First-principles data

[LDA (VWN)] HfS2Se2Ti (#6): calculated band gap = 0.0 eV